Computed values

Stillinger-Weber (force field) run on ZnCdHg3STe4 (space group Cm, monoclinic) (remark: doubtful: the cell and its end members may not have kept one structure) finished: alloy formation enthalpy from the R3m parent compounds Cd2Hg3STe4 and Zn2Hg3STe4 = 0.359 meV atom⁻¹